Simulation summary

crystal, symmetry, case, functional, remark, result
Ru2Al3, I4/mmm, "P migration by the interstitial mechanism, in the fastest direction, within the (001) plane", PBEsol + harmonic transition-state theory on rescaled r²SCAN geometries and vibrations, "not checked against measurements; most of the impurity would be trapped at vacancies, so a measured diffusivity would be lower", log10 of the diffusivity in m²/s (100 °C) -23.2; log10 of the diffusivity in m²/s (400 °C) -15.7; log10 of the diffusivity in m²/s (800 °C) -12.2; activation energy of diffusion (Arrhenius slope at 400 °C) 1.25 eV; log10 of the diffusion prefactor D0 in m²/s (400 °C) -6.3
clean Si(001)-2×1, -, "band of the bend of SiH bonded to three Si (2 modes per cell) at the reacting site after the step Ge2H6(g) → Ge2H5* + H* (at neighbouring atoms of two dimers in one row (bare Si and bare Ge)), 2.4 nm² cell", rev-vdW-DF2, not checked against measurements; the product may have lower forms, "infrared intensity (per cell, field normal to the surface) 0.2 km/mol"
rutile germania, -, "nitrogen replacing oxygen complexed with fluorine replacing oxygen, charge +1, spin 1/2, about C2v symmetry, nucleus: F with 3 Ge at 2.01 to 2.07 Å, part of the defect, 2.46 Å from the atom with the most spin", PBEsol on HSE06 geometries, in a test radical the isotropic part was over 25% off the all-electron value, isotropic ¹⁹F hyperfine coupling a -30.0 MHz; axial ¹⁹F hyperfine coupling b (A∥ = a + 2b) 4.53 MHz
atomic Cl adsorbed on Si-terminated IrSi(011) (axes b < a < c) precovered with 8.9 Cl per nm², -, 1.57 nm² cell, rev-vdW-DF2, -, shortest bond from adsorbate Cl to surface Si 2.07 Å